SCAN+rVV10 run on In2PbBr6 (R3) finished: calculated maximum gap around the Fermi energy = 2.305 eV, calculated energy separation between the highest filled and lowest empty states = 2.305 eV
HSE06 run on ordered In0.5Al0.5P0.25Sb0.75 (Pm), neutral antimony monovacancy (site 1 of 3), 32-atom host supercell finished: calculated maximum gap around the Fermi energy = 0.382 eV, calculated energy separation between the highest filled and lowest empty states = 0.000 eV